Computed values

| compound | space group | system | functional | remark | result |
|---|---|---|---|---|---|
| titanium diboride | P6/mmm, No. 191 | - | DFT-r2SCAN | - | mean Bader charge of Ti 1.54 e; mean Bader charge of B -0.77 e |
| HfO2 (Pca2₁) doped with Ti at 12.5% of the cation sublattice | - | (001) film, -2% biaxial strain, one Hf28Ti4O64 SQS | r2SCAN+rVV10 | - | mean Bader charge of Ti 2.36 e; mean Bader charge of Hf 2.72 e; mean Bader charge of O -1.34 e |
| HfO2, tetragonal, S.G. P42/nmc, 6.25% of cation sites occupied by Ti | - | polar-phase (111) in-plane lattice, ε∥ = +2%, this phase in its lowest-energy epitaxial orientation, single quasirandom Hf30Ti2O64 supercell | r2SCAN+rVV10 | the tetragonal cell is distorted, and is tetragonal only on average | mean Bader charge of Ti 2.35 e; mean Bader charge of Hf 2.73 e; mean Bader charge of O -1.36 e |
| ZrO2, tetragonal, S.G. P42/nmc, 12.5% of cation sites occupied by Ti | - | polar-phase (111) in-plane lattice, ε∥ = -2%, this phase in its lowest-energy epitaxial orientation, single quasirandom Zr28Ti4O64 supercell | r2SCAN+rVV10 | the tetragonal cell is distorted, and is tetragonal only on average | mean Bader charge of Ti 2.34 e; mean Bader charge of Zr 2.69 e; mean Bader charge of O -1.32 e |